First-principles data

## Zn3ZrTi2N6 (P31m)
hybrid DFT (HSE06) results
remark: doubtful: it includes the strain energy of another functional's geometry
energy of mixing from ZnZrN2 and ZnTiN2 in the P3m1 structure: 11.25 meV/atom